Calculated properties

Within HSE, the Cd3S2Te(010) surface in Fdd2 (19.2 Å film) is found to have an electron affinity of 4.2 eV.
the GeKTe3(001) surface in P-1 (6.5 Å film) was studied in GGA-PBEsol, where its electron affinity equals 3.5 eV.
Within HSE, a (11-20) thin film of Al3AsGaP3 (about 10 Å thick (on the ordered crystal's own axes), with Sb for the outermost As) is found to have an electron affinity of 3.7 eV.
the Ge4SeTe3(010) surface in P2/c (16.5 Å film) was studied in HSE, where its electron affinity equals 3.9 eV.
Within r2SCAN+rVV10, the KPZn(11-20) surface in P63/mmc (10.1 Å film) is found to have an electron affinity of 2.5 eV.
Within r²SCAN, the N2S2SeY4(010) surface in C2/m (7.6 Å film) is found to have an electron affinity of 2.5 eV.
The (11-20) surface of BaSrCl4 in R-3m (10.0 Å film) was studied in r²SCAN, where its electron affinity equals 1.1 eV.
Within GGA-PBEsol, the zinc silicate(100) surface in I-42m (11.8 Å film) is found to have an electron affinity of 5.4 eV.